Compound  Symmetry  Method  Remark  Energy of formation [eV per atom]
orthorhombic PtGeS  Pca21, No. 29  HSE06 hybrid DFT  doubtful: it includes the strain energy of another functional's geometry  -0.71